| Crystal | System | Method | Remark | Binding energy (positive if bound) relative to 2 separate atoms of interstitial H 4.9 Å into the amorphous Al2O3 (Fermi level at the VBM of bixbyite In2O3) [eV] | Binding energy (positive if bound) relative to 2 separate atoms of interstitial H 4.9 Å into the amorphous Al2O3 (Fermi level at the CBM of bixbyite In2O3) [eV] |
|---|---|---|---|---|---|
| near-interfacial (V_O + 2 H) defect in the a-Al2O3/bixbyite In2O3(001) heterostructure | z = 0.1 Å into amorphous Al2O3, with z = 0 at interface 1 | r2SCAN | one site in one model; a nearby site is lower; a lower state of another sort isn't counted; a lower structure may be missing; the passivant doesn't stay bonded at the defect; the defect moves or rebonds away from this site; includes a wider rearrangement of the stack; an unsure charge correction; not checked against measurements | 1.02 | 1.02 |